Simulation summary

| Formula | Space group | System | Theory | Remark | WF [eV] |
|---|---|---|---|---|---|
| ZrCr6Ge6 | P6/mmm | (10-11) surface, 7.6 Å film | PBEsol | doubtful | 4.63 |
| Mg₂Rh₂Al | P4/mbm | (1 0 0) slab, film thickness 12.6 Å | r²SCAN+rVV10 | - | 3.71 |
| V₅Cr₃ | P4/mmm | (1 1 0) slab, film thickness 10.2 Å | HSE06 | - | 4.93 |
| V₇W₂Mo₂ | C2/m | (0 0 1) slab, film thickness 11.4 Å | r2SCAN | - | 4.15 |
| Hf₂Co₃Ge | - | film, in (101̄0) orientation,, thickness ≈ 9 Å, indices referred to the ordered cell, Cu substituted for the outermost Co | PBEsol | - | 4.18 |
| Ru₂BiO₆ | P3̄1m | (112̄0) slab, film thickness 10.4 Å | mBEEF | - | 5.62 |
| Y₅CuTe₄ | I4/m | (1 1 0) slab, film thickness 6.7 Å | r²SCAN+SOC | - | 3.44 |
| BaCo₂Ga₅ | Immm | (1 0 0) slab, film thickness 8.1 Å | HSE06 | - | 3.71 |
| Y₂Ni₆B | Fm3̄m | (1 1 1) slab, film thickness 17.8 Å | LDA | - | 3.99 |
| Ti₄RhAg | P4/mmm | (1 1 0) slab, film thickness 4.2 Å | r2SCAN | - | 3.98 |
| AgCu₉ | P4/m | (1 0 1) slab, film thickness 12.2 Å | PBEsol | - | 4.49 |
| YFe₄Ge₂ | - | film, in (100) orientation,, t ≈ 7 Å, outermost Ge atoms replaced with Sn | PBEsol | - | 4.48 |
| Bi2AsTe | R-3m | (10-10) surface, 7.8 Å film | r2SCAN | - | 4.42 |
| α-titanous chloride | - | two-dimensional (2D) nanosheet, 2-layer slab | rev-vdW-DF2 | - | 5.37 |
| Pt₇Ni₄ | P1̄ | (1 0 0) slab, film thickness 9.1 Å | BEEF-vdW | - | 5.49 |
| Pt4Ag | I4/m | (101) surface, 9.9 Å film | r2SCAN | - | 5.12 |
| CaAg₂Ga | R3̄m | (101̄0) slab, film thickness 6.5 Å | HSE06 | - | 3.33 |
| TaRh2 | Cmmm | (010) surface, 17.9 Å film | HSE06 | - | 4.77 |
| CrRh₂ | Cmcm | (0 1 0) slab, film thickness 20.5 Å | PBEsol | - | 5.08 |
| Ta₂CN | Cmc2₁ | (1 1 0) slab, film thickness 4.1 Å | PBEsol | - | 3.24 |
| VIrGa | - | film, in (101̄0) orientation,, slab thickness of about 12 Å, surface indexed in the ordered cell | HSE06 | - | 4.55 |
| SrGaP | Pnma | (1 1 0) slab, film thickness 7.7 Å | PBEsol+D3 | - | 2.80 |
| PdAg₃ | Pmmn | (1 0 0) slab, film thickness 7.0 Å | BLYP | - | 4.22 |
| CaPtGe | P2₁/c | (0 0 1) slab, film thickness 13.9 Å | HISS | - | 3.80 |